First-principles data

| Crystal | Case | Method | WF [eV] |
|---|---|---|---|
| Rh₂Zr | (100) surface slab, ~11 Å thick, outermost Rh replaced by As | PBEsol | 4.0 |